Computed values

At the RPBE ΔSCF on r2SCAN+rVV10 geometries level, an S atom (bonded to 2 Si and Ni of the surface) of adsorbed atomic S on clean NiSi(010) (Pnma setting, b the shortest axis) (surface coverage 0.89 nm⁻²) (remark: not checked against measurements; the thin slab distorts; the surface is metastable, as it has a lower form; a bond of the surface opens) shows a S 2p3/2 binding energy shift relative to S bonded to 2 H in gas-phase H2S, with the work function of the adsorbate-free surface added of -3.85 eV.
According to r2SCAN meta-GGA, O vacancy with added N near the amorphous HfO2/amorphous In3GaZn2O8 interface (d_int = 0.5 Å (in a-In3GaZn2O8, from interface #2)) (remark: one site in one model; the defect moves or rebonds away from this site; a lower structure may be missing; not checked against measurements) has a DFT reaction energy of passivation against N2 molecules, EF at mid-gap in amorphous In3GaZn2O8 (negative values exothermic) of 3.09 eV and an energy of reaction for passivation from NH3 with 3/2 H2 given off, Fermi energy at midgap of amorphous In3GaZn2O8 (negative = exothermic) of 4.08 eV.
At the PBEsol on r2SCAN geometries level, the recoil ejection of SiF from the surface of H-passivated Si(111) (initially one H per top-layer Si) with HF added at a coverage of 0.9 nm⁻² (whole SiF group kicked along the outward surface normal, 3 Si–Si bonds to the surface, group's Si atom 1.63 Å below the topmost atom, 1.15 nm² cell, 0 K) (remark: the same calculation in r2SCAN missed its lab check on differences between elements' cohesive energies) shows an energy to remove a neutral SiF fragment to infinity without any relaxation of 6.40 eV.
According to harmonic transition-state theory on RPBE//rev-vdW-DF2, the reaction TiCpCl3* → TiCl3* + (Cp)* on Al-terminated γ-TiAl(110) (remark: may include the slab's own magnetism; DFT didn't follow the whole path; the saddle is mainly another motion than the bond's breaking) has a log10(kf/s⁻¹) at 200 °C of -4.6, a log10(kf/s⁻¹) at 300 °C of -1.7, a log10(kf/s⁻¹) at 400 °C of 0.4, a log10 of the reverse rate coefficient in s⁻¹ per surface site at 300 °C, for unit coverages of the reacting species of -1.3 and a log10 of the reactive sticking probability at 300 °C of -17.0.
According to HSE06 ΔSCF on r2SCAN geometries, a Zn vacancy (VZn) in InGaZnO4 (P2/m) (Ga and Zn ordered in rows, charge -2, atom: Zn with 5 O at 1.96 to 2.12 Å, 3.1 Å from the defect) (remark: such values missed their lab check, which had only other elements) has a Zn 2p XPS chemical shift relative to the defect-free host of -0.88 eV.
According to GGA-PBEsol, wurtzite GaN alloyed with Y at 16.7% of the cation sites ((0001) film, equibiaxial strain -2%, one SQS realization, cell contents Ga40Y8N48) (remark: the same calculation in r2SCAN+rVV10 missed its lab check) has a high-frequency dielectric constant perpendicular to the c axis of 6.17 and an ε∞ parallel to c of 6.40.
According to ωB97X-D3(BJ), an intermediate of the gas-phase protolysis Ir(acac)(cod) + HI → Ir(cod)I + Hacac (singlet, whose only reacting bonds are the old Ir-O and the new Ir-I, off the path; Hacac: acetylacetone (enol), acac: acetylacetonate, cod: 1,5-cyclooctadiene) has an interatomic distance R(Ir-O) for the bond cleaved during the reaction of 2.06 Å, a Mayer bond order (MBO) of the Ir–O bond cleaved during the reaction of 0.79, an interatomic distance R(H-I) for the bond cleaved during the reaction of 2.86 Å, a Mayer bond order (MBO) of the H–I bond cleaved during the reaction of 0.04, an Ir–I distance (bond formed in the reaction) of 2.64 Å and a MBO(Ir–I) for the bond formed during the reaction of 0.81.
According to ωB97M-V/SMD//B3LYP-D4, neutral Si–N hydrolysis of Si(NHSiH3)2(NH2)-NH2 (Si3N4 cluster model) in water (model with 3 extra explicit waters, reacting associatively in pure water) (remark: this method missed its lab check) has a ΔG(separated reactants → reactant complex) at 25 °C of 16.2 kJ/mol, a ΔG‡(TS1) vs. separated reactants (Si–O formation, 25 °C) of 81.8 kJ/mol, a ΔGIM relative to the sum of the isolated reactants (adduct intermediate, T = 25 °C) of -6.7 kJ/mol, a ΔG(isolated reactants → transition state 2) for cleavage of the Si–N bond at 25 °C of -3.2 kJ/mol and a Gibbs free energy of the product complex relative to the separated reactants at 25 °C of -35.5 kJ/mol.
At the r2SCAN + transition-state theory with r2SCAN vibrations level, an isolated Ti adatom on C54-structured TiSi2(111) with Si termination (top atoms shifted to the lowest form found in the cut's own cell, with a the shortest axis and c the longest) (remark: this method missed its lab check on pure metals' adatoms; a lower path may exist; the path runs obliquely to this direction) shows a log10[Dd (cm²/s)] along [-110] at T = 300 °C of -16.8, a log10 surface mass diffusivity δD [cm³/s], stoichiometric crystal, [-110] direction, 100 °C of -43.0, a log10 surface mass diffusivity δD [cm³/s], stoichiometric crystal, [-110] direction, 300 °C of -32.0 and a log10 surface mass diffusivity δD [cm³/s], stoichiometric crystal, [-110] direction, 400 °C of -29.0.
According to GGA-PBEsol, polar o-ZrO2 with 6.25% of the cations replaced by Sc and 1.56% of the O sites left vacant as compensation ((001) thin film, in-plane biaxial strain +2%, one Zr30Sc2O63 quasirandom supercell, homogeneous ferroelectric switching along the Pbcm path in which O²⁻ penetrates the cation planes) (remark: not checked against measurements) has an energy barrier for polarization reversal of 140.2 meV per formula unit, a ΔE between final and initial polarization states, E_final − E_initial, with dopants kept on their original sites of 1.8 meV per formula unit and a half the switched polarization along c of 68.8 μC cm⁻².
At the BEEF-vdW on rescaled rev-vdW-DF2 geometries level, O substituting for one Co atom 1.9 Å beneath the (0001) surface of ferromagnetic Co (optimized geometry has O off its nominal site) (remark: the same calculation in rev-vdW-DF2 missed its lab check on pure metals; metastable, as the impurity lies over 1 eV lower away from the site) shows a substitution energy with O referenced to gas-phase H2O minus H2 and Co to ferromagnetic bulk Co of 3.27 eV and a segregation energy E_seg with respect to the same type of site at a depth of 4.0 Å (negative if this site is favoured) of 0.11 eV.
At the DD-RSH-CAM level, a Mg interstitial (Mg_i) in trigonal LiNbO3 (remark: a lower state may be missing; the guest may have taken a host atom's site; a further charge may be stable; this method missed its lab check) shows a most positive stable charge state of 2 e.
At the r2SCAN meta-GGA level, wurtzite-type AlN with strontium substituted on 8.33% and tin on 8.33% of the cation sites (zero stress, one Al40Sr4Sn4N48 special quasirandom structure (SQS), single-domain) (remark: not checked against measurements) shows a C11 of 322 GPa, a C12 of 125 GPa, a C13 of 104 GPa, a C33 of 314 GPa and a C44 of 95 GPa.
According to HSE06//r2SCAN+rVV10, an otherwise bare In2O3(111) slab in the bixbyite structure carrying 10.1 adsorbed HCl per nm² (cell area 1.78 nm²) (remark: a rebuilt layer, which a real surface needn't reach) has an E_vac(modified) − E_vac(unmodified), each relative to the potential deep in the slab of 2.20 eV.
According to LAK, Ta3Al2C (P4132) (r2SCAN-optimized geometry) has a ⟨vF⟩ of 3.45 ×10⁵ m/s.
At the ωB97M-V/SMD//B3LYP-D4 with no outer waters level, the aqueous conversion of [Co(OH)2(H2O)4] (octahedral, quartet) to [Co(OH)2(H2O)3] (trigonal bipyramidal, quartet) (liquid water as the balancing species) (remark: not checked against measurements) shows a Gibbs energy change under standard-state conditions at 25 °C of -10.5 kJ/mol.
At the TASK on r2SCAN+rVV10 geometries level, a shorted capacitor of wurtzite AlN (0001) between Al(111) electrodes (8 cation planes thick, fcc Al strained to fit the film, abrupt single-domain model) (remark: the same calculation in r2SCAN+rVV10 missed its lab check; an electrode reconstructed; includes any change in the interface's bonding) shows an n-type Schottky barrier for P away from the electrode relative to P toward it of -0.15 eV.
According to PBEsol + Boltzmann transport with a constant mean free path, CaCd2 (Imma) (r2SCAN structure, axes a < b < c) (remark: the same calculation in r2SCAN missed its lab check; a component's sign depends on the scattering that is assumed) has an initial slope dρ_H/dB of the ordinary Hall resistivity for B ∥ a at 295 K (negative if electron-like) of 1.01 ×10⁻¹⁰ m³/C, an ordinary RH at 295 K (H ∥ b, low-field limit, negative if electron-like) of -0.007 ×10⁻¹⁰ m³/C, an ordinary part of the weak-field Hall coefficient at 295 K for H//c (RH < 0 if electron-like) of -1.15 ×10⁻¹⁰ m³/C and an ordinary RH at 295 K (low-field limit, directional average, negative if electron-like) of -0.049 ×10⁻¹⁰ m³/C.
At the r2SCAN+rVV10 level, a surface C atom (bonded to 4 Si; 0.6 Å below the surface's top heavy atom; one of 12 alike) of 4H-SiC(0001) slab with one H atom bonded to each top-layer Si atom shows a shortest C–Si bond length of 1.88 Å and a longest C-Si bond distance of 1.89 Å.
According to r2SCAN meta-GGA, an O atom (bonded to 1 In and 3 Ga; 2.99 Å from the defect) at interstitial H (charge +1; as a hydroxyl; nearest metals Ga at 2.4 Å, In at 2.6 Å, In at 2.6 Å, In at 2.9 Å and In at 3.2 Å) in amorphous In-Ga oxide (In:Ga = 1:1) (remark: such values missed their lab check; a learned potential made the glass) has a ¹⁷O quadrupole coupling C_Q (eQV_zz/h) of -2.22 MHz and an asymmetry parameter η of the electric field gradient tensor of 0.62.
At the r2SCAN+rVV10 level, tetrakis(dimethylamido)hafnium adsorbed on a full inhibitor layer of 1,3-diisopropylimidazol-2-ylidene (bound by IiPr → C9H15N2* + ½ H2; 1.3 per nm²) on bare tungsten(110) (supercell area of 1.48 nm²) (remark: not checked against measurements; the reference layer relaxed to a lower form) shows an E_ads of the molecule (negative = bound) of -1.11 eV.
At the r2SCAN meta-GGA level, a-In-Ga-Zn-O (In:Ga:Zn = 1:3:6) containing an H_i defect (average for O sites with 3 Ga nearest neighbors) (remark: a learned potential made the glass; not checked against measurements) shows an energy relative to the average O site, charge +1 of 0.38 eV.
According to HSE06 hybrid DFT, monoclinic (P21/c) Hf0.5Zr0.5O2 with Ca on 3.12% of the cation sites, compensating vacancies on 1.56% of the O sites and uncompensated vacancies on 3.12% of the O sites (stress-free, one quasi-random Zr16Hf15CaO61 cell) (remark: not checked against measurements) has a calculated bandgap energy (counting any defect levels) of 1.40 eV.
At the TASK on r2SCAN geometries level, 4H-SiC (P63mc) with B on 6.25% of the C sites (3.0×10²¹ cm⁻³) (periodic array of neutral dopants, site beside 4 Si (quasi-cubic), at the undoped r2SCAN lattice, site symmetry 3m, no spin-orbit coupling) (remark: not checked against measurements; another form is close in energy, and other methods may prefer it; its carriers are neither clearly free nor bound; the valence band edge is ill-defined) shows a calculated ⟨E⟩ − Ev of the majority-spin impurity band in the bandgap of 0.07 eV, a calculated lower edge of the majority-spin in-gap impurity band relative to the VBM of -0.34 eV, a calculated highest energy of the dopant-induced gap band in the majority spin channel with respect to the VBM of 0.64 eV, an occupancy of the majority-spin in-gap impurity band of 79 %, a weight of the majority-spin in-gap impurity states on the B site of 24 % and an in-gap IB weight on the NN atoms of B (majority spin, ↑) of 25 %.